Task: estimate the PBE result for In2B2SbAs2P in Pmm2.
Answer: energy of formation 0.3 eV per atom

Q: What does LDA give for Ga2AsSb in P3m1 (remark: doubtful: it includes the strain energy of another functional's geometry)?
A: The energy of formation is -0.2 eV per atom.

Task: estimate the PBE result for Sn3Si5 in P3m1.
Answer: energy of formation 0.2 eV per atom

Q: What does PBE give for AlNbO4 in P21/c?
A: The energy of formation is -2.6 eV per atom.

Task: estimate the PBEsol result for Ga4AlAs5 in I-4m2 (remark: doubtful: it includes the strain energy of another functional's geometry).
Answer: energy of formation -0.3 eV per atom

Task: estimate the MACE-MPA-0 (machine-learned potential) result for Zr8O13 in R-3.
Answer: energy of formation -3.1 eV per atom

Task: estimate the PBE result for SbNbCl8 in C2/m (remark: doubtful: it includes the strain energy of another functional's geometry).
Answer: energy of formation -1.0 eV per atom

Task: estimate the PET-OMAD-S (machine-learned potential) result for Mo2NbCN2 in P3m1.
Answer: energy of formation -0.6 eV per atom